Simulation summary

Formula, Symmetry, System, Functional, Remark, Result
Au3Cu, Pm-3m, "Cd substituting for Cu, 1 in 8", PET-OMat-S (machine-learned potential), -, substitutional energy -0.37 eV
SrAgZn₂In, "C2, monoclinic", "Pd_Ag, 1 in 5", r²SCAN+SOC, doubtful: it includes the strain energy of another functional's geometry, substitutional energy -0.81 eV
ordered In₀.₂Ga₀.₆Al₀.₂Sb, "Cm, monoclinic", "neutral Inᵢ, 30-atom cell", DFT-PBEsol, -, calculated energy gap between occupied and unoccupied states 0.000 eV
Fe₅PtPdNi₃, "P4mm, tetragonal", -, DFT (r2SCAN), -, density of states N(E) averaged over approximately EF ± 0.2 eV 0.631 states/eV per atom; spin polarization ratio near the Fermi energy -54.21 %; highest spin magnetic moment among all atomic sites 3.079 Bohr magnetons
B2 thorium monoantimonide (110), -, 8.1 Å film, v2-sregTM, -, E_vac − EF 3.61 eV
TaMo₂B₂, "P4/mbm, tetragonal", -, DFT-PBEsol, -, density of states N(E) averaged over approximately EF ± 0.4 eV 0.458 states/eV per atom
HfTa₂Si₂, "P4/mbm, tetragonal", -, DFT (r2SCAN), -, K0 200 GPa
NiTa2O6, P42/mnm, "Re substituting for Ni, 1 in 4", rMS-RPBEl, -, calculated energy gap between occupied and unoccupied states 0.000 eV
Ca4Sb2N, I4/mmm, "(100) surface, 9.5 Å film", PET-OMAD-S (machine-learned potential), -, surface energy σ 0.71 J/m^2
Ag₃ZnAl₆, "P3̄m1, trigonal", "neutral Al_Ag (site 2 of 2), 40-atom cell, from the pure elements", hybrid DFT (HSE06), doubtful: it includes the strain energy of another functional's geometry, E_form 0.54 eV
Nb₃Zn, "Pm3̄n, cubic", "neutral V_Nb, 32-atom cell, Zn-rich", r²SCAN+SOC, doubtful: it includes the strain energy of another functional's geometry, E_form 1.95 eV
calcite-type scandium borate, -, -, hybrid DFT (HSE06), -, calculated energy band gap 6.32 eV
Ge₄Si₅C₃, "P3m1, trigonal", "Bi_Ge (site 1 of 4), 1 in 12", DFT (r2SCAN), -, substitutional energy 0.85 eV
V2Fe, P-3m1, -, DFT-PBEsol, -, ΔHf -0.20 eV atom⁻¹
Sr₂AlO₄ (001), "I4/mmm, tetragonal", 18.7 Å film, rev-vdW-DF2, doubtful: it includes the strain energy of another functional's geometry, surface energy σ 0.76 J/m^2
ordered CuGa₀.₅Al₀.₅O₂, "Imm2, orthorhombic", "Hg_Cu (site 2 of 3), 1 in 8", BLYP, -, cell spin magnetic moment 0.968 Bohr magnetons; highest spin magnetic moment among all atomic sites 0.264 Bohr magnetons
Rb3Na2AuSb2, R-3m, "(11-20) surface, 11.5 Å film", hybrid DFT (HSE06), -, calculated Eg (direct) 1.004 eV
CaIn₂TiO₆, "R3, rhombohedral", "neutral Ti_In (site 1 of 2), 40-atom cell, from the pure elements", hybrid DFT (HSE06), doubtful: it includes the strain energy of another functional's geometry, E_form -3.29 eV
V₃WCr (001), "C2/m, monoclinic", 11.7 Å film, hybrid DFT (HSE06), -, calculated energy band gap 0.00 eV
monoclinic Y2O3, C2/m, "Sc substituting for Y (site 1 of 3), 1 in 18", DFT (r2SCAN), -, substitutional energy 0.54 eV
Cd₂ZnS₂Te, "P3m1, trigonal", "neutral Te_Cd (site 1 of 4), 36-atom cell, from the pure elements", OFR2, doubtful: it includes the strain energy of another functional's geometry, E_form 2.60 eV
Sc4TiAl3, P4/mmm, "Hf substituting for Sc, 1 in 16", DFT (r2SCAN), -, substitutional energy 0.19 eV
Sc₄O₅, "I4/m, tetragonal", "neutral V_O (5-fold site), 36-atom cell", hybrid DFT (HSE06), -, density of states N(E) averaged over approximately EF ± 0.4 eV 0.258 states/eV per atom
Ag₂CuSnSe₄, "I4̄, tetragonal", "neutral V_Sn, 32-atom cell, from the pure elements", hybrid DFT (HSE06), doubtful: it includes the strain energy of another functional's geometry, E_form 5.00 eV